Task: estimate the DFT-PBEsol result for ordered Hf0.5Zr0.5O2 (space group P-4m2) (-0.8% (001) biaxial strain).
Answer: calculated direct band gap 4.374 eV